crystal; symmetry; theory; result; measured
cubic perovskite KMnF3; Pm-3m; r²SCAN+U; "density ρ 3.39 g/cm^3; energy above the convex hull of competing phases -21 meV atom⁻¹"; density 3.409 g/cm³ (cubic perovskite, 298 K, X-ray density)
AgLuS2; P21/c, #14; r2SCAN; "density ρ 6.68 g/cm^3; energy of cohesion 4.77 eV per atom"; -